Simulation summary

Crystal, System, Theory, Remark, Harmonic wavenumber [cm-1], Harmonic wavenumber with D in place of H [cm-1]
α-cristobalite SiO2(101) with 4.9 single silanols per nm², "band of the O-H stretch of hydrogen-bonded OH bonded to Hf and Si (one mode per cell) at the reacting site before the step O-HfCl3* + H2 → O-HfHCl2* + HCl (earlier: HfCl4 binds at O-H and loses Cl as HCl), 1.6 nm² cell", r²SCAN+rVV10, such values missed their lab check in r2SCAN+rVV10, 3537, 2576